Calculated properties

Ru(0001) with one hcp-bound O atom per four top-layer Ru atoms (2×2 periodicity), surface Ru atom (bonded to O and 9 Ru, and to Zn of the adsorbate; 1.2 Å below the adsorbate-free surface's top heavy atom) beside intact adsorbed ZnEt2, adsorbed at an areal density of 0.57/nm² by RPBE ΔSCF on r2SCAN+rVV10 geometries (remark: its lab check passed, but had no case like this; at best metastable, as a reacted form is lower) => binding energy of the Ru 3d5/2 photoemission line (zero at the Fermi level, calibrated using one measured line) 279.98 eV, Ru 3d5/2 core-level shift with respect to the substrate line -0.01 eV